Crystal & Symmetry & Functional & Result \\
\hline
Np1 Pu2 Rb3 S6 & No. 12 & r2SCAN+rVV10 & d$_{NN}$(Np–S) 2.82 Å; d$_{NN}$(Pu–S) 2.82 Å; d$_{NN}$(Rb–S) 3.33 Å \\
Ni2 Pt3 & No. 166 & r2SCAN meta-GGA & d$_{NN}$(Ni–Pt) 2.59 Å \\
Ag1 Cu1 F6 Na1 & No. 102 & r2SCAN meta-GGA & d$_{NN}$(Cu–F) 1.87 Å; d$_{NN}$(Ag–F) 2.09 Å; d$_{NN}$(Na–F) 2.18 Å \\
CoPdCu & P4/nmm & r2SCAN meta-GGA & NN Co–Co separation 2.37 Å; NN Cu–Cu separation 2.44 Å; d$_{NN}$(Pd–Cu) 2.60 Å \\
Nb2 Rh1 Zr2 & No. 139 & r2SCAN meta-GGA & NN Nb–Nb separation 2.79 Å; d$_{NN}$(Zr–Rh) 2.86 Å \\
double perovskite Gd$_{2}$MgIrO$_{6}$ & - & r2SCAN meta-GGA & d$_{NN}$(Ir–O) 1.99 Å; d$_{NN}$(Mg–O) 2.04 Å; d$_{NN}$(Gd–O) 2.29 Å \\
Pd3Pt2Au4 & C2/m & r2SCAN meta-GGA & d$_{NN}$(Pd–Au) 2.78 Å; d$_{NN}$(Pd–Pt) 2.79 Å; d$_{NN}$(Pt–Au) 2.83 Å \\
Rh1 Ta6 W1 & No. 139 & r2SCAN meta-GGA & d$_{NN}$(Ta–Rh) 2.79 Å; d$_{NN}$(Ta–W) 2.79 Å; NN Ta–Ta separation 2.82 Å \\